First-principles data

Q: What does ωB97M-V/SMD//B3LYP-D4 give for the first saddle point on the aqueous pathway for Si-Si bond cleavage in SiH2(SiH3)-SiH3 (Si cluster model) by F⁻ (6 further explicit waters, etchant at 1 mol/L, associative path; at this point: Si-F forms)?
A: The Wiberg bond index of the Si–Si bond to the leaving group is 0.89, the charge of the central Si in Knizia's intrinsic atomic orbital scheme is 0.38 e, the partial charge on the leaving silicon from intrinsic atomic orbital analysis is 0.26 e and the Si-F Wiberg bond order (forming bond) is 0.17.